First-principles data

## amorphous InGaZnO4 of low density (5.24 g/cm³), O atom (bonded to 1 In, 1 Ga and 2 Zn; 2.58 Å from the defect) at interstitial H (charge +1; as a hydroxyl; nearest metals Ga at 2.4 Å, Zn at 2.5 Å, In at 2.9 Å, Zn at 2.9 Å and Zn at 3.0 Å)
DFT (r2SCAN) results
remark: such values missed their lab check; a learned potential made the glass; includes a lasting rearrangement of the glass
¹⁷O quadrupole coupling C_Q (eQV_zz/h): -2.42 MHz
asymmetry η_Q of the quadrupole coupling tensor: 0.41